## threefold-coordinated Si atom with one dangling bond and three Si neighbours, near the interface between HfO2 and Si(001), 0.7 Å into the Si from interface 2, the lower (001) face of Si against HfO2, total charge 0, reaction: Si-H + NH3 → Si-NH2 + H2
HISS results
remark: one path at one site in one model; an end point may not be fully relaxed; the products have a lower arrangement; not checked against measurements
relative energy of the final state (zero = neutral passivated site alone + NH3 gas): -0.52 eV